DFT results

compound, symmetry, case, theory, μ(In) in the lowest-energy state [Bohr magnetons], "defect-induced volume change upon relaxation, lowest-energy state [Å^3]", shortest In–Zr interatomic distance in the most stable configuration [angstrom]
hexagonal Zr, P63/mmc, "indium diffusion by exchange with a vacancy, on Zr's site, paired with a vacancy of Zr", r²SCAN, 0, -12.7, 3.14